{"formula": "MgLaCu2Al", "sg": "I-4m2", "case": "Ba substituting for La, 1 in 5", "xc": "r2SCAN", "average DOS within approximately ±0.4 eV of the Fermi level [states/eV per atom]": 0.693}
{"formula": "cubic perovskite O3SiSr", "case": "Bi_Si, 1 in every 8 substituted", "xc": "rev-vdW-DF2", "remark": "doubtful: it includes the strain energy of another functional's geometry", "substitution energy E_sub [eV]": 6.10}
{"formula": "CeO4Sr2", "sg": "No. 55", "case": "(100) facet, 15.2 Å slab", "xc": "HSE06", "calculated min. direct gap [eV]": 3.427}
{"formula": "AgCu7", "sg": "No. 69", "case": "Li_Ag, 1 in every 4 substituted", "xc": "r2SCAN", "substitution energy E_sub [eV]": -0.51}
{"formula": "D019 Ir3Mo", "case": "(0001) facet, 4.4 Å slab", "xc": "PET-OMAD-S (machine-learned potential)", "surface energy per unit area [J/m^2]": 2.56}
{"formula": "IrRhSi2Zn4", "sg": "No. 187", "case": "(11-20) facet, 4.0 Å slab", "xc": "r²SCAN+SOC", "remark": "doubtful: it includes the strain energy of another functional's geometry", "surface energy per unit area [J/m^2]": 1.61}
{"formula": "Y2RhPd", "sg": "P4/mmm", "xc": "PBEsol+DMFT", "highest long-lived on-site d-electron moment in the paramagnetic (PM) phase [μ_B]": 0.057, "largest instantaneous d-shell magnetic moment [μ_B]": 1.186}
{"formula": "Cl2Fr4O", "sg": "No. 139", "case": "(100) facet, 8.7 Å slab", "xc": "HISS", "IP [eV]": 3.00}
{"formula": "CuInS2", "sg": "No. 160", "case": "(11-20) facet, 9.7 Å slab", "xc": "HSE06", "calculated E_gap [eV]": 0.98, "experiment": "bulk CuInS2 (chalcopyrite, I-42d): band gap = 1.53 eV (300 K)"}
{"formula": "IrNaS2", "sg": "No. 164", "case": "(10-10) facet, 12.6 Å slab", "xc": "r2SCAN", "surface energy per unit area [J/m^2]": 0.92}
{"formula": "Al2Mo4NbPt", "sg": "No. 6", "xc": "r2SCAN", "average volume per atom [Å3/atom]": 15.5}
{"formula": "Hg2Se3Zn", "sg": "No. 156", "case": "Cl_Se (next to 4 Hg), 1 in every 12 substituted", "xc": "SG4", "calculated energy separation between the highest filled and lowest empty states [eV]": 0.000}